Calculated properties

Task: estimate the MACE-MPA-0 (machine-learned potential) result for V3GaO6 [R3] (on the lattice of ScV3O6) (remark: without LO-TO splitting).
Answer: top zone-centre optical mode 609 cm-1

Q: What does PET-OMat-S (machine-learned potential) give for monoclinic PdPtAuCu2 [Cm, no. 8] (at 10 GPa)?
A: The lowest zone-center optical phonon frequency (negative if imaginary) is 102.9 cm-1.

Q: What does r2SCAN+D3(BJ) give for tetragonal TaNbSe [P4/nmm, no. 129]?
A: The average volume per atom is 18.6 Å^3/atom.

Task: estimate the mBEEF result for orthorhombic VIrO4 [Cmmm, no. 65].
Answer: net spin moment 0.14 μB per atom

Task: estimate the PET-OMat-S (machine-learned potential) result for hexagonal W5MoN6 [P-62m, no. 189].
Answer: polycrystalline shear modulus in the Voigt-Reuss-Hill approximation 133.9 GPa, Young's modulus E in the Hill approximation 357.2 GPa, C11 595.3 GPa, C12 211.9 GPa, C13 264.4 GPa and C33 551.3 GPa

Task: estimate the PET-OMat-S (machine-learned potential) result for tetragonal SrNiZnAl2 [I4mm, no. 107] (remark: without LO-TO splitting).
Answer: top zone-centre optical mode 284 cm-1

Q: What does rVV10 give for tetragonal LaIn2Al [P4/mmm, no. 123] (remark: doubtful)?
A: The Fermi velocity averaged over the Fermi surface is 6.187 10⁵ m/s.

Q: What does r2SCAN meta-GGA give for alpha-quartz germanium(IV) oxide (+0.8% [1-100] uniaxial strain)?
A: The strain energy E_s is 0.137 meV atom⁻¹ and the σ (uniaxial, tension positive) is 0.404 GPa.

Q: What does DFT (PBEsol) give for trigonal SrCuO6I [P312, no. 149] (+0.75% [1-100] uniaxial strain) (remark: doubtful: two programs disagree under PBEsol)?
A: The net spin moment is 0.22 μB per atom.

Task: estimate the DFT-LDA result for trigonal KNaTeCl6 [P312, no. 149] (remark: doubtful).
Answer: conduction-band effective mass 1.58 m_0

Task: estimate the WC result for InAlO3 [P63/mmc].
Answer: average volume per atom 11.1 Å^3/atom

Q: What does PET-OMat-S (machine-learned potential) give for hexagonal La2PtCuGe2 [P-6m2, no. 187]?
A: The ΔE_f is -0.87 eV atom⁻¹.